DFT results

* Rh5 Zn1 (P4/mmm), (001) plane strained biaxially by +2.4%: mBEEF DOS within ~0.2 eV of EF 1.219 states/eV per atom, energy relative to the unstrained structure 16.85 meV per atom, direction-averaged in-plane stress σip (positive for tension) 8.285 GPa